DFT results

1. Pt3Ni4Cu (I4/mmm): EAM (force field) arithmetic mean of the Voigt and Reuss shear moduli 55.87 GPa, Young's modulus E in the Hill approximation 153.1 GPa, elastic constant C11 242.2 GPa, elastic constant C12 164.2 GPa, elastic constant C13 180.1 GPa, elastic constant C33 231.2 GPa
2. PtNi (Pmmn): SevenNet-l3i5 (machine-learned potential) arithmetic mean of the Voigt and Reuss shear moduli 61.35 GPa, Young's modulus E in the Hill approximation 166.4 GPa, polycrystalline Poisson's ratio ν (Hill average) 0.356, speed of sound (longitudinal, polycrystalline) 4.164 km s⁻¹, vt (polycrystal) 1.969 km s⁻¹, Debye temperature ΘD from the average sound velocity 278.3 K
3. NaAlCr2O8 (C2/m): SevenNet-l3i5 (machine-learned potential) arithmetic mean of the Voigt and Reuss shear moduli 24.52 GPa, Young's modulus E in the Hill approximation 60.30 GPa, polycrystalline Poisson's ratio ν (Hill average) 0.230, speed of sound (longitudinal, polycrystalline) 4.942 km s⁻¹, vt (polycrystal) 2.928 km s⁻¹, Debye temperature ΘD from the average sound velocity 404.1 K
4. V2WMn2 (R-3m): MACE-MPA-0 (machine-learned potential) arithmetic mean of the Voigt and Reuss shear moduli 89.01 GPa, Young's modulus E in the Hill approximation 234.8 GPa, elastic constant C11 338.3 GPa, elastic constant C12 155.2 GPa, elastic constant C13 157.9 GPa, elastic constant C33 330.9 GPa
5. Hg2SiTe4 (P1): PET-MAD-S 1.6 (machine-learned potential) arithmetic mean of the Voigt and Reuss shear moduli 9.71 GPa, Young's modulus E in the Hill approximation 24.84 GPa, frequency of the highest optical mode at Γ in the computed cell 363.3 cm⁻¹, total energy with respect to the I-4-ordered phase 47.44 meV/atom, polycrystalline Poisson's ratio ν (Hill average) 0.279, speed of sound (longitudinal, polycrystalline) 2.224 km s⁻¹
6. SrAg2Sn3 (P6/mmm): PET-OMat-S (machine-learned potential) arithmetic mean of the Voigt and Reuss shear moduli 14.61 GPa, Young's modulus E in the Hill approximation 39.72 GPa, elastic constant C11 64.90 GPa, elastic constant C12 37.28 GPa, elastic constant C13 28.20 GPa, elastic constant C33 113.2 GPa
7. CoPd3Ni4 (P4/mmm): SevenNet-l3i5 (machine-learned potential) arithmetic mean of the Voigt and Reuss shear moduli 57.30 GPa, Young's modulus E in the Hill approximation 156.2 GPa, elastic constant C11 287.5 GPa, elastic constant C12 109.4 GPa, elastic constant C13 177.6 GPa, elastic constant C33 213.3 GPa
8. Sn4CdTe5 (I4): PET-OMAD-S (machine-learned potential) arithmetic mean of the Voigt and Reuss shear moduli 20.24 GPa, Young's modulus E in the Hill approximation 52.41 GPa, elastic constant C11 92.47 GPa, elastic constant C12 28.44 GPa, elastic constant C13 7.87 GPa, elastic constant C33 109.2 GPa
9. LiZn2ScO4 (Aem2): MACE-MPA-0 (machine-learned potential) arithmetic mean of the Voigt and Reuss shear moduli 39.97 GPa, Young's modulus E in the Hill approximation 106.2 GPa, frequency of the highest optical mode at Γ in the computed cell 623.9 cm⁻¹, total energy with respect to the I-42m-ordered phase 4.803 meV/atom, polycrystalline Poisson's ratio ν (Hill average) 0.328, speed of sound (longitudinal, polycrystalline) 6.168 km s⁻¹
10. Pd2Ni2In2BiSb (Pm): PET-OMat-S (machine-learned potential) arithmetic mean of the Voigt and Reuss shear moduli 24.46 GPa, Young's modulus E in the Hill approximation 67.44 GPa, polycrystalline Poisson's ratio ν (Hill average) 0.379, speed of sound (longitudinal, polycrystalline) 3.662 km s⁻¹, vt (polycrystal) 1.619 km s⁻¹, Debye temperature ΘD from the average sound velocity 201.1 K
11. WAs (Pnma): CHGNet 0.3.0 (machine-learned potential) arithmetic mean of the Voigt and Reuss shear moduli 24.97 GPa, Young's modulus E in the Hill approximation 70.12 GPa, polycrystalline Poisson's ratio ν (Hill average) 0.404, speed of sound (longitudinal, polycrystalline) 3.466 km s⁻¹, vt (polycrystal) 1.392 km s⁻¹, Debye temperature ΘD from the average sound velocity 183.8 K
12. Mn2Ni5Co (P3m1): SevenNet-l3i5 (machine-learned potential) arithmetic mean of the Voigt and Reuss shear moduli 95.79 GPa, Young's modulus E in the Hill approximation 258.4 GPa, elastic constant C11 438.3 GPa, elastic constant C12 247.4 GPa, elastic constant C13 191.6 GPa, elastic constant C33 430.2 GPa